First-principles data

Task: estimate the r²SCAN+rVV10 result for HfP₂S₆ (R3) (at 300 kelvin).
Answer: frequency below which heat is carried in 100 nm grains (50%) 50 cm-1 and frequency below which heat is carried in 100 nm grains (90%) 85 cm-1

Q: What does r²SCAN+rVV10 give for ThOTe (P4/nmm) (at 300 kelvin)?
A: The frequency below which heat is carried in 100 nm grains (50%) is 84 cm-1 and the frequency below which heat is carried in 100 nm grains (90%) is 290 cm-1.

Task: estimate the r2SCAN result for DyAsO4 (I41/amd) (at 300 K).
Answer: frequency below which heat is carried in 100 nm grains (50%) 82 cm-1 and frequency below which heat is carried in 100 nm grains (90%) 204 cm-1

Task: estimate the r2SCAN result for Li2AgSbS4 (I-4) (at 300 K).
Answer: frequency below which heat is carried in 100 nm grains (50%) 31 cm-1 and frequency below which heat is carried in 100 nm grains (90%) 124 cm-1

Task: estimate the r²SCAN+rVV10 result for Sc2CF2 (P-3m1) (at 300 K).
Answer: frequency below which heat is carried in 100 nm grains (50%) 142 cm-1 and frequency below which heat is carried in 100 nm grains (90%) 294 cm-1

Task: estimate the r²SCAN+rVV10 result for Bi₄RuI₂ (I4/m) (at 300 kelvin).
Answer: frequency below which heat is carried in 100 nm grains (50%) 25 cm-1 and frequency below which heat is carried in 100 nm grains (90%) 189 cm-1

Task: estimate the r²SCAN+rVV10 result for BiAgSrBa (F4̄3m) (at 300 kelvin).
Answer: frequency below which heat is carried in 100 nm grains (50%) 41 cm-1 and frequency below which heat is carried in 100 nm grains (90%) 90 cm-1

Task: estimate the r2SCAN result for Mg₂SrBaSi₂ (P4mm) (at 600 kelvin).
Answer: frequency below which heat is carried in 100 nm grains (50%) 53 cm-1 and frequency below which heat is carried in 100 nm grains (90%) 179 cm-1